DFT results

## CuMg$_{2}$GaS$_{4}$ (I$\bar{4}$2m, tetragonal), hole carriers
HSE06 + SOC results
max. power factor/τ (T = 300 K): 20 ×10¹⁰ W/(m K² s)
max. power factor/τ (T = 600 K): 38 ×10¹⁰ W/(m K² s)
max. power factor/τ (T = 900 K): 46 ×10¹⁰ W/(m K² s)

## ZnC$_{2}$S$_{2}$O$_{6}$F$_{6}$ (R$\bar{3}$, rhombohedral), conduction electrons
HSE06 + SOC results
max. power factor/τ (T = 300 K): 5.2 ×10¹⁰ W/(m K² s)
max. power factor/τ (T = 600 K): 8.6 ×10¹⁰ W/(m K² s)
max. power factor/τ (T = 900 K): 8.9 ×10¹⁰ W/(m K² s)

## InVO$_{4}$ (I4$_{1}$/amd, tetragonal), conduction electrons
r²SCAN + SOC results
max. power factor/τ (T = 300 K): 9.6 ×10¹⁰ W/(m K² s)
max. power factor/τ (T = 600 K): 24 ×10¹⁰ W/(m K² s)
max. power factor/τ (T = 900 K): 33 ×10¹⁰ W/(m K² s)

## Ag$_{2}$Te$_{4}$O$_{11}$ (P$\bar{1}$, triclinic), conduction electrons
HSE06 + SOC results
max. power factor/τ (T = 300 K): 9.4 ×10¹⁰ W/(m K² s)
max. power factor/τ (T = 600 K): 15 ×10¹⁰ W/(m K² s)
max. power factor/τ (T = 900 K): 16 ×10¹⁰ W/(m K² s)